Sc2SSe2 (Immm) (+1.5% biaxial strain in the (001) plane) was studied in PBEsol on HSE06 bands + spin-orbit coupling, where its electron mobility at 300 K (mean over directions) equals 79.82 cm²/(V s), its electron mobility at 300 K (in the strained plane, on average) equals 77.72 cm²/(V s), its electron mobility at 300 K (normal to the strained plane) equals 84.02 cm²/(V s), its hole mobility at 300 K (mean over directions) equals 120.9 cm²/(V s), its hole mobility at 300 K (in the strained plane, on average) equals 143.3 cm²/(V s) and its hole mobility at 300 K (normal to the strained plane) equals 76.10 cm²/(V s).
Within LDA, A15 Ti3Hg (No. 223) (remark: doubtful: it includes the strain energy of another functional's geometry) is found to have a formation energy of -0.24 eV per atom.
Within PET-MAD-S 1.6 (machine-learned potential), TaWRu4Ag2 (No. 12) is found to have a shear modulus (Hill average) of 101.7 GPa, a Young's modulus (Hill average) of 267.1 GPa, a Poisson's ratio (Hill average) of 0.313, a longitudinal speed of sound in a polycrystal of 5.223 km/s, a transverse speed of sound in a polycrystal of 2.723 km/s and an elastic Debye temperature of 368.6 K.
ordered Sn0.25Ge0.75 (No. 115) was studied in WC, where its density of states within about 0.2 eV of the Fermi level equals 0.058 states/eV per atom.